| formula | space group | system | functional | remark | result |
|---|---|---|---|---|---|
| regular C-C bond with added H and OH near the interface of SiO2 on the polar faces of 4H-SiC (model 4) | - | interface 1 (SiO2 on the silicon face, (0001), of 4H-SiC), 1.1 Å into the 4H-SiC | TASK | one site in one model; shallow levels aren't counted; a lower structure may be missing; the passivant doesn't stay bonded at the defect; the defect moves or rebonds away from this site; a nearby site is lower; a lower state of another sort isn't counted; its depth differs with its charge | q(EF = E_VBM), 4H-SiC 2 e; q at EF = E_CBM (4H-SiC) -2 e |
| Sc-doped InP (F-43m, 6.1×10²⁰ cm⁻³, 3.12% of In sites substituted) | - | non-SOC calculation, ordered array of charge-neutral dopants, undoped r2SCAN+rVV10 cell parameters | HSE06 on r2SCAN geometries | not checked against measurements | electron–dopant coupling strength (RMS matrix element × cell volume, Δk = 0.93 Å⁻¹, 0.90 eV from the CB edge) 88 eV Å³ |
| monoclinic HfO2 | P21/c | Pd on Hf's site, charge -3, spin 1/2, about C1 symmetry, nucleus: Hf with 7 O at 2.05 to 2.32 Å, 2.91 Å from the atom with the most spin | HSE06 | - | Voronoi spin population of the atom -0.004 electrons; integrated d spin density inside the atomic PAW sphere -0.003 electrons |
| Co(CH3C(O)CC(CH3)O) on the Co/Si-terminated CoSi2(110) surface | - | - | RPBE//rev-vdW-DF2 | the same calculation in rev-vdW-DF2 missed its lab check | ΔEf [Co(s), CH4(g), H2O(g), H2(g) reference] 5.42 eV |